## XeF<sub>2</sub> adsorbed on the bare a-InGaZnO<sub>4</sub> surface (a = amorphous), associative (non-dissociative) adsorption at 0.86 nm⁻²
r²SCAN+rVV10 results
remark: one small patch, and a learned potential made the glass; at best metastable, as a reacted form is lower in r2SCAN+rVV10
shortest adsorbate–surface F–In distance: 2.38 angstrom
shortest adsorbate–surface F–Ga distance: 2.12 angstrom
largest Xe-F bond length change upon adsorption: 0.050 angstrom

## atomic F adsorbed on fluorinated bixbyite In2O3(111), with 3.4 bridging F per nm², adsorbate density 0.56 nm^-2
r²SCAN+rVV10 results
remark: a self-trapped state could be lower; the gap nearly closes, so it's sensitive to the cell and method
shortest adsorbate–surface F–In distance: 2.36 angstrom

## F2 adsorbed on bare InP(110), coverage 0.68 per nm², reacted: split into F (on P) and F (on In), 1 F-F bond opened
r²SCAN+rVV10 results
shortest adsorbate–surface F–In distance: 1.98 angstrom
shortest adsorbate–surface F–P distance: 1.62 angstrom